We ran r²SCAN+rVV10 on the (102) surface plane of ZnIn2SnAs4 (I-42m) and found that its surface energy is 0.75 J/m².

When the (110) surface plane of MgGeP2 (I-42d) is calculated with r²SCAN+rVV10, the surface energy is 0.94 J/m².

We ran r²SCAN+rVV10 on the (11-20) surface of La3Pd2Tl3 (P-62m) and found that its surface energy is 1.09 J/m².

When the (110) surface plane of Zr4Rh2N (Fd-3m) is calculated with PBEsol, the surface energy is 2.18 J/m².

When the (001) surface of RbPrTe4 (P4/nbm) is calculated with r2SCAN, the surface energy is 0.26 J/m².

When the (130) surface plane of Ti2N (Cmcm) is calculated with PBEsol, the surface energy is 1.96 J/m².

We ran r2SCAN on the (110) surface plane of Ti2Ru (I4/mmm) and found that its surface energy is 2.20 J/m².

We ran r²SCAN+rVV10 on the (100) surface plane of PbOsO3 (Fd-3m) and found that its surface energy is 1.39 J/m².

When the (001) surface of Pb7HgTi12O32 (Cm) is calculated with r²SCAN+rVV10, the surface energy is 0.30 J/m².

We ran r²SCAN+rVV10 on the (101) surface of InAs2Te (P4/mmm) (remark: perhaps lowered by a distortion) and found that its surface energy is 0.20 J/m².

When the (310) surface plane of ordered Mg0.75Hg0.25S (P-43m) is calculated with r²SCAN+rVV10 (remark: perhaps lowered by a distortion), the surface energy is 0.81 J/m².

When the (001) surface plane of Zr13Zn2 (P-1) is calculated with r2SCAN, the surface energy is 1.72 J/m².